| Crystal | Space group | Method | Result |
|---|---|---|---|
| BaAu₂BiSb (barium gold bismuth antimonide) | P2₁/m, No. 11 | r2SCAN+rVV10 | states at Fermi level with spin-orbit coupling 0.32 per eV per atom |
| ScNiIrSi₂ (scandium nickel iridium silicide) | I4̄m2, No. 119 | r2SCAN meta-GGA | states at Fermi level with spin-orbit coupling 0.46 per eV per atom; cohesive energy with spin-orbit coupling 5.75 eV/atom |
| Ca₄La₂Sb₃O₂ | I4/mmm, No. 139 | r2SCAN+rVV10 | states at Fermi level with spin-orbit coupling 0.27 per eV per atom |
| intermetallic Ru₃AuAl₄ | Pmmm, No. 47 | r2SCAN meta-GGA | states at Fermi level with spin-orbit coupling 0.19 per eV per atom |